Computed values

At the PBEsol on r2SCAN+rVV10 geometries level, a free-standing (001) film of 6 cation layers cut from anatase (I41/amd) TiO2 (2×2 cell, with 6 HF taken up on each face per 57 Å² cell) (remark: not checked against measurements) shows a surface energy (mean of both faces, relative to the crystal and free HF at 0 K) of -1.20 J/m² and an energy change from the bare film (per HF taken up, negative if favorable) of -1.365 eV.
At the r2SCAN+rVV10//rev-vdW-DF2 level, the (11-22) face of vanadium disilicide (VSi2) (P6222) (outer planes as cut: VSi2/Si/VSi/VSi2 at depths of 0.0/1.2/1.3/1.6 Å) (remark: not checked against measurements) shows a surface energy of 2.70 J/m².
According to PBEsol on r2SCAN+rVV10 geometries, a free-standing (101) film of 6 cation layers cut from polar orthorhombic (Pca21) HfO2 (polar axis c, with 1 × (OH⁻ added on the positive face and H⁺ added on the negative face) per 36 Å² cell) (remark: not checked against measurements) has a surface energy (mean of both faces, relative to the crystal and free H2O at 0 K) of 1.25 J/m², an energy relative to the bulk monoclinic (P21/c) phase and free H2O at 0 K of 533.9 meV per cation, an energy of the crystal that it was cut from relative to the bulk monoclinic (P21/c) phase of 60.0 meV per cation and an energy change from the bare film (per pair of charges put on the faces, taking up H2O, negative if favorable) of -3.175 eV.
At the PBEsol on r2SCAN+rVV10 geometries level, a free-standing ZrO2 slab (parent phase: polar orthorhombic Pca21, orientation: (010), cation layers: 6) (bulk P along [001], NH3 surface density of 1 per 27 Å² on each of the two faces) (remark: not checked against measurements) shows a surface energy (mean of both faces, relative to the crystal and free NH3 at 0 K) of 0.86 J/m², an energy relative to the bulk monoclinic (P21/c) phase and free NH3 at 0 K of 292.0 meV per cation, an energy of the crystal that it was cut from relative to the bulk monoclinic (P21/c) phase of 52.3 meV per cation and an energy change from the bare film (per NH3 taken up, negative if favorable) of -1.422 eV.
According to r2SCAN+rVV10, a vacuum-separated Hf0.5Zr0.5O2 (010) slab containing 6 cation planes and constructed from the nonpolar orthorhombic structure (space group Pbcn) (Miller indices referred to a 4.9 × 5.7 × 5.2 Å cell, alternating Hf and Zr planes, 2 H2O adsorbed per 26 Å² cell on each surface) (remark: this method missed its lab check; it may have no barrier to the lower form; only metastable) has a surface energy (mean of both faces, relative to the crystal and free H2O at 0 K) of -0.07 J/m² and an energy change from the bare film (per H2O taken up, negative if favorable) of -1.366 eV.
At the one-shot HSE06 on r2SCAN+rVV10 orbitals and geometries level, a freestanding (111)-oriented cubic fluorite CeO2 (Fm-3m) film 5 cation layers thick (7 H2O(ads) per side per cell, cell area 51 Å²) (remark: the same calculation in r2SCAN+rVV10 missed its lab check) shows a surface energy (mean of both faces, relative to the crystal and free H2O at 0 K) of -0.53 J/m² and an energy change from the bare film (per H2O taken up, negative if favorable) of -0.605 eV.
According to RPBE//rev-vdW-DF2, the (311) surface of CoSi2 (Fm-3m) (outer planes as cut: Co/Si/Si/Co at depths of 0.0/0.4/1.2/1.6 Å) (remark: not checked against measurements) has a surface energy (at mid-range chemical potentials) of 2.12 J/m².
According to LDA on rescaled PBEsol geometries, the (01-16) face of ruthenium (Ru) (P63/mmc) (unreconstructed (0001) vicinal) (remark: not checked against measurements) has a surface energy of 3.59 J/m².